Computed values

interstitial Mo atom in low-density a-SiO2, charge 0 e, most stable site in each amorphous cell, cell-averaged | r2SCAN (remark: the glass is a bond-switching model) | Bader charge of Mo 0.93 e | spin moment of the whole cell (N↑ − N↓) 4 Bohr magnetons
hydroxylated monoclinic HfO2(-111), with 2.3 terminal OH and 2.3 bridging OH per nm², after adding 3.1 HF per nm², one impact of a neutral 25 eV Ar atom, θ = 0° from the surface normal, impact parameter b = 0.31 Å (Hf, depth 2.1 Å) and 1.68 Å (O, depth 1.6 Å), T_slab = 0 K, depth = 0 at the topmost host atom, negative above | r2SCAN molecular dynamics (remark: one trajectory, not a mean) | distance from the projectile to the nearest atom at 39.6 fs 2.22 Å | distance from the projectile to the nearest atom at 48.6 fs 2.88 Å | distance from the projectile to the nearest atom at 57.6 fs 2.84 Å | distance from the projectile to the nearest atom at 66.6 fs 2.83 Å | distance from the projectile to the nearest atom at 75.6 fs 3.07 Å | distance from the projectile to the nearest atom at 84.6 fs 3.50 Å
(101)-oriented alpha-cristobalite SiO2 with 4.9 Q3 Si-OH surface sites per nm², band of the O-H stretch of weakly hydrogen-bonded OH bonded to Si (the higher in wavenumber of 2 such; one mode per cell) at the reacting site before the step O-HfI3* + H → O-HfI2* + HI (earlier: HfI4 binds at O-H and loses I as HI), 1.6 nm² per periodic cell | PBEsol (remark: not checked against measurements) | surface-normal component of the infrared intensity per cell 250 km/mol
arsenic vacancy with 2 added fluorine atoms near the interface of Al2O3 on As-terminated GaAs(001), 0.7 Å deep in GaAs, interface 1, top As-terminated GaAs(001)/Al2O3 interface | HSE06 (remark: one site in one model; the defect moves or rebonds away from this site; includes a wider rearrangement of the stack; not checked against measurements) | energy released on binding 2 free F atoms at constant charge +1 12.76 eV | energy released on binding 2 free F atoms at constant charge 0 11.55 eV | Eb relative to 2 isolated F atoms (Eb > 0 if bound), EF at the valence band maximum of GaAs 12.75 eV
Hf0.5Zr0.5O2 with the monoclinic P21/c structure and dual cation substitution by Ba (6.25%) and Nb (12.5%), zero stress, one Hf13Zr13Nb4Ba2O64 special quasirandom structure (SQS) | PBEsol (remark: not checked against measurements; the monoclinic phase is strongly distorted) | pseudocubic lattice parameter, shortest axis 5.163 Å | intermediate-length cell edge in the pseudocubic setting 5.208 Å | longest edge of the pseudocubic cell 5.310 Å
AlSb, aluminum-site gold | DD-RSH-CAM (remark: a further charge may be stable) | highest stable charge state 0.00 e | lower end of the stable charge-state range -2 e
amorphous Ta2O5, reaction Ta-O + CH3OH → Ta-OCH3 + H-O of one molecule with one Ta-O bond, at one 2.11 Å bond picked as typical, with the attacked Ta bonded to 6 O, and the leaving O to 3 Ta at angles of 104° and 127° to the bond | transition-state theory on r2SCAN+rVV10 (remark: not checked against measurements; a learned potential made the glass; other bonds change too; may be several orders of magnitude too high; the search is unsure in glasses with a metal; the attacked bond doesn't fully break; no tunnelling or back reaction) | common logarithm of the rate constant in s⁻¹ at T = 25 °C, given a molecule neighboring the bond 2.7
zircon-type ZrSiO4, complex of oxygen-site nitrogen and a vacancy on the oxygen sublattice, charge 0, spin 1/2, about Cs symmetry, nucleus: Zr with 7 O at 2.06 to 2.24 Å, 3.76 Å from the atom with the most spin | r2SCAN on HSE06 geometries (remark: this charge is never the stable one; the isotropic part lacks core polarization; in a test radical the isotropic part was over 25% off the all-electron value) | axial hyperfine parameter b of ⁹¹Zr (defined by A∥ = a + 2b) -6.58 MHz
dissociation of adsorbed SiH3Cl into adsorbed SiH3 and Cl on the Si-terminated C54-TiSi2(111) surface precovered with 10.3 CH3/nm², slab cell with a surface area of 1.36 nm² | rev-vdW-DF2 (remark: this method missed its lab check on clean surfaces' barriers; the layer has a lower arrangement that the search missed; the surface itself rearranges; counts from the reactant's rearranged layer; the top may be too high, as its layer is in a higher form than the reactant's; may include a further rebuilding of the surface; the barrier may be too low, as DFT didn't follow the whole path) | saddle-point energy with respect to the gaseous reactant 2.17 eV
gas-phase dissociation AlMe2(CH2Ph) → AlMe(CH2Ph) + CH3 | CCSD(T)//ωB97X-D3(BJ) (remark: not checked against measurements) | bond dissociation energy at 0 K 3.54 eV
atomic B adsorbate on the Nb(110) slab, 1.6 B atoms per nm², energetically preferred site | rev-vdW-DF2 | z(B) − z(top atoms of clean surface) 0.46 Å | B–Nb nearest-neighbour distance 2.12 Å | Bader charge on B -1.17 e
tetragonal (P42/nmc) ZrO2 with La on 12.5% of the cation sites and compensating vacancies on 3.12% of the O sites, clamped to the polar phase's (001) plane at +2% biaxial strain, in its own lowest orientation, one quasi-random Zr28La4O62 cell | r2SCAN+rVV10 (remark: the tetragonal cell is distorted, and is tetragonal only on average) | average AIM (Bader) charge of La 2.15 e
Al3Ru2 in I4/mmm, #139, zirconium diffusion by exchange with a vacancy, Zr on an Ru site next to an Ru vacancy, the lowest-energy complex having Zr shifted to Al's site, μ limits set by elemental references or spontaneous vacancies, other phases excluded | PBEsol on r2SCAN geometries (remark: the same calculation in r2SCAN missed its lab check; diffusion in real samples may be far faster) | Ea for diffusion, equilibrium cv, Ru-rich 5.22 eV | Ea for diffusion, equilibrium cv, Al-rich 3.54 eV
amorphous Ga2O3, O atom (bonded to 3 Ga; 2.80 Å from the defect) at an O vacancy holding two H (charge 0; as two H on metals; the missing O was bonded to 3 Ga; nearest metals Ga at 1.9 Å, Ga at 2.2 Å, Ga at 2.6 Å, Ga at 2.7 Å and Ga at 2.9 Å) | r2SCAN (remark: not checked against measurements; a learned potential made the glass; with the core hole its sign may differ) | O 1s binding energy shift without final-state effects, relative to the O average in the defect-free film 0.51 eV | change in the atom's initial-state O 1s binding energy on introducing the defect 0.04 eV
θ-CuAl2 in I4/mcm, Y on Cu's site | PBEsol (remark: not checked against measurements) | ΔEf at a hydrostatic volume change ΔV/V0 = -1.5% 273 meV | ΔEf at a hydrostatic volume change ΔV/V0 = +1.5% -266 meV | formation energy shift under +2% in-plane biaxial strain on (001) -232 meV | ΔE_form (-1% strain, uniaxial stress ∥ [100], most stable orientation) 26 meV | ΔE_form (+1% strain, uniaxial stress ∥ [100], most stable orientation) -49 meV
gas-phase dissociative electron attachment e⁻ + Sb(OH)(OiPr)2 → Sb(OH)(OiPr)⁻ + OiPr | r2SCAN-D4//ωB97X-D3(BJ) (remark: not checked against measurements) | thermochemical reaction threshold ΔE(0 K) 2.12 eV
zero-bias MIM junction of FE ZrO2(001) (Pca2_1) with W(110) on both sides, 8 cation planes thick, bcc W strained to fit the film, abrupt single-domain model, polarization counted from cubic fluorite, with 1/2 O added for each outermost cation at its top interface, polarized away from the top interface | RPBE on r2SCAN+rVV10 geometries (remark: the same calculation in HSE06 missed its lab check) | φBn at the interface where P points from the electrode into the film 1.30 eV | n-type Schottky barrier with polarisation pointing towards the interface 1.70 eV | p-type Schottky barrier with polarisation pointing away from the interface 2.64 eV | Schottky barrier for holes ΦBp (P toward the contact) 2.25 eV
Cu(100), with half a layer of Cl in fourfold hollows (c(2×2)), recoil ejection of Cu from the surface, surface-normal outward recoil, Cu with 8 Cu-Cu / 2 Cu-Cl bonds to the surface, 1.66 Å below the topmost atom, lateral cell 1.01 nm², 0 K | r2SCAN molecular dynamics (remark: this method missed its lab check on differences between elements' cohesive energies; it passes close to another atom) | threshold recoil energy at which the Cu leaves as CuCl2 6.55 eV
AlAs in F-43m, #216, H_i at the 90° Al-core Shockley partial, Burgers vector 1/6⟨112⟩, line along ⟨110⟩, glide plane (111), core structure: glide set, with the double-period reconstruction, one defect per 16.1 Å of line | r2SCAN (remark: this method missed its lab check in Si; includes the potential of a charged line, which depends on the cell) | dislocation binding energy for a Fermi level 0.78 eV above the valence band maximum, positive if attractive 2.31 eV | dislocation binding energy for a Fermi level 1.29 eV above the valence band maximum, positive if attractive 1.35 eV
aqueous H3PO4 etching of the Si–O bond of Si(OH)3-OCH3 (cluster model of deposited SiO2), associative attack at 1 molar etchant, with 3 more water molecules included explicitly | ωB97M-V/C-PCM//B3LYP-D4 (remark: this method missed its lab check; the change with temperature is unreliable) | log10 of the pseudo-first-order Eyring rate constant per bond in s⁻¹ at 80 °C and 1 mol/L etchant 1.7 | log10 of the pseudo-first-order Eyring rate constant per bond in s⁻¹ at 160 °C and 1 mol/L etchant 1.7
reaction Zn(C2H5)2(g) + Si2Cl6(g) → Zn(SiCl3)(C2H5)(g) + SiCl3CH2CH3(g) | r2SCAN-D4//ωB97X-D3(BJ) (remark: not checked against measurements) | 298 K reaction enthalpy -75.6 kJ mol⁻¹
1T-SnS2-monolayer-supported Sn4 cluster, most stable 3D or vertical isomer | r2SCAN+rVV10 | minimum Sn-Sn interatomic distance in the cluster 2.91 Å | min. distance to a surface sulfur atom 2.71 Å | cluster net charge from Bader analysis 1.80 e | cluster net spin magnetic moment from Hirshfeld analysis 0.0 Bohr magnetons | metal–support adhesion energy of the whole cluster, with the free cluster held in its adsorbed shape (positive if bound) 2.52 eV
IrCl(CO)3 on Si-terminated IrSi(011) (cell axes b < a < c) pre-covered with 7.6 I/nm², slab cell with a surface area of 1.57 nm² | rev-vdW-DF2 (remark: a rough estimate, and no saddle) | E_barrier for adlayer penetration, from the gas phase 1.67 eV
wurtzite BeO, vacancy on the oxygen sublattice, μ_tot(q = -2) = 0 μB, μ_tot(q = -3) = 1 μB | HSE06 (remark: a lower electronic state was found; one charge is never the lowest (negative U); one vibration describes it poorly; such barriers missed their lab check, and real ones can be far lower) | classical barrier to electron trapping by the defect in charge state -2, from configuration-coordinate curves 0.16 eV | nonradiative electron capture barrier in the Marcus approximation, charge state -2 before capture 0.18 eV
polar o-Hf0.5Zr0.5O2 co-doped on the cation sublattice with Sc (12.5%) and Mo (6.25%), cell relaxed to zero stress, single Hf13Zr13Sc4Mo2O64 SQS, all units switched together via the tetragonal structure | LDA (remark: the same calculation in r2SCAN+rVV10 missed its lab check; real films switch at far lower fields) | Ec (intrinsic, max. path slope, forward) 11.2 MV/cm | intrinsic Ec from the steepest slope of the path (backward) 9.5 MV/cm
ZrHfO4 in Pc, #7, complex of hafnium-site tungsten and a vacancy on the oxygen sublattice, polar orthorhombic phase, Hf and Zr in alternate (001) planes, charge +3, spin 1/2, on the O site with 2 Hf and 2 Zr at a mean 2.19 Å, about C1 symmetry, nucleus: O with 1 W at 1.95 Å, 2 Zr at 2.12 to 2.32 Å and 1 Hf at 2.64 Å, 1.95 Å from the atom with the most spin | HSE06 | ¹⁷O principal hyperfine coupling constant (smallest in magnitude) 8.14 MHz | ¹⁷O HFC principal value Aii (second largest in magnitude) 8.62 MHz | principal component of A(¹⁷O) with the largest absolute value -14.8 MHz | core-polarization contribution to the ¹⁷O isotropic hyperfine coupling constant 3.69 MHz
zincblende ZnS, zinc divacancy, charge -2, atom: S with 1 S at 2.13 Å and 2 Zn at 2.38 Å, 1.7 Å from the defect | r2SCAN ΔSCF (remark: such values missed their lab check, which had only other elements) | S 2p core-level binding energy shift from the defect-free crystal -0.03 eV | S 2p initial-state CLS vs. defect-free bulk -0.02 eV | final-state relaxation contribution to the S 2p BE shift from the perfect-lattice value -0.01 eV
O diffusion along the Si-terminated 3C-SiC(111)/Rh(111) coincidence interface, 4:3 coincidence cell, rotation angle 30°, SiC strained by 0.7% and 0.7% | PBEsol (remark: the same calculation in r2SCAN missed its lab check; an idealized interface) | oxygen interstitial migration energy in the [-101] direction 1.46 eV | oxygen interstitial migration energy in the [1-21] direction 1.46 eV
β-Si3N4(0001) with 6.0 NH2 and 6.0 NH per nm², band of the N-H stretch of hydrogen-bonded NH bonded to two Si (the higher in wavenumber of 2 such; one mode per cell) at the reacting site after the step N-H* + SiHCl3 → N-SiHCl2* + HCl, 1.5 nm² cell | rev-vdW-DF2 (remark: the product may have lower forms) | mean length of the bonds involved in the stretch 1.037 Å
an O vacancy in amorphous In-Al oxide (In:Al = 2:1), mean over sites | DD-PBE0 + transition-state theory with r2SCAN prefactors (remark: a learned potential made the glass; not checked against measurements; in r2SCAN it would probably ionise first at most sites; a larger cell would probably lower r2SCAN's barrier at most sites) | common logarithm of the vacancy jump frequency in s⁻¹ over the lowest barrier, charge state 0, at 100 °C -7.9 | common logarithm of the vacancy jump frequency in s⁻¹ over the lowest barrier, charge state 0, at 250 °C -1.8 | common logarithm of the vacancy jump frequency in s⁻¹ over the lowest barrier, charge state 0, at 400 °C 1.6
4H-SiC, carbon-site aluminum, h configuration on the C sublattice, M(q = 0) = 1 μ_B, M(q = -1) = 0 μ_B, with the q = -1 state metastable | DD-r2SCAN + one-dimensional multiphonon theory with HSE06 coupling (remark: the same atoms are lower as another defect; from an extrapolated curve; other routes probably dominate; such values missed their lab check badly, and real capture can be far faster) | direct non-radiative multiphonon capture cross-section for holes at 300 K, defect initially in charge state -1 3.6e-23 cm²
amorphous In3GaZn2O8 with an amorphous HfO2 overlayer, Zn atom (bonded to 4 O at 1.91 to 2.07 Å; 2.1 Å from the defect's centre; 5.4 Å into the amorphous In3GaZn2O8 from the interface) at an O vacancy (charge 0; 4.0 Å into the amorphous In3GaZn2O8 from the interface) in a stack | HSE06 (remark: one small model of the interface; includes a wider rearrangement of the stack; atoms move off their sites; the defect has rebonded away from its first site) | net charge on Zn from ground-state IAO population analysis 1.51 e